crystal	space group	method	ΔH_f [eV atom⁻¹]
tetragonal AgMgRbTe2	I-4m2	DFT (PBEsol)	-0.75